According to HSE06 hybrid DFT, Sn2NiCo6Si2 [P3m1, #156] has a density of states within about 0.4 eV of the Fermi energy of 0.272 states/eV per atom, a spin polarisation in the vicinity of the Fermi level of -20.92 % and a maximum local spin moment of 1.913 μ_B.
According to MS-B86bl, Nb2FeCa3O9 [P-3m1, #164] has a density of states within about 0.4 eV of the Fermi energy of 0.147 states/eV per atom, a spin polarisation in the vicinity of the Fermi level of -95.92 % and a maximum local spin moment of 3.811 μ_B.